DFT results

We ran r2SCAN meta-GGA on Sb2P3O12 (No. 148) and found that its energy separation between the spin-up and spin-down valence band maxima is 2.55 eV and its fully spin-polarised energy range at the bottom of the conduction band is 1.78 eV. When Ag2PuF6 (Immm) is calculated with r2SCAN+U, the energy separation between the spin-up and spin-down valence band maxima is 0.07 eV and the fully spin-polarised energy range at the bottom of the conduction band is 1.01 eV. When CrIn2LiBr6 (No. 14) is calculated with r2SCAN+U+rVV10, the energy separation between the spin-up and spin-down valence band maxima is 0.07 eV and the fully spin-polarised energy range at the bottom of the conduction band is 1.63 eV. We ran r2SCAN meta-GGA on CrNa3H6 (No. 148) and found that its energy separation between the spin-up and spin-down valence band maxima is 0.65 eV and its fully spin-polarised energy range at the bottom of the conduction band is 0.16 eV. When FeTi3V2P6O24 (No. 146) is calculated with r2SCAN+U, the energy separation between the spin-up and spin-down valence band maxima is 0.36 eV and the fully spin-polarised energy range at the bottom of the conduction band is 0.13 eV. We ran r2SCAN+U on Rb2Cu(SO4)2·6H2O (No. 14) and found that its energy separation between the spin-up and spin-down valence band maxima is 0.24 eV and its fully spin-polarised energy range at the bottom of the conduction band is 2.70 eV. We ran r2SCAN+U on CrCd2NaF8 (No. 65) and found that its energy separation between the spin-up and spin-down valence band maxima is 1.39 eV and its fully spin-polarised energy range at the bottom of the conduction band is 0.31 eV. When NpY3Cs4Te8 (No. 166) is calculated with r2SCAN+rVV10, the energy separation between the spin-up and spin-down valence band maxima is 0.64 eV and the fully spin-polarised energy range at the bottom of the conduction band is 0.09 eV.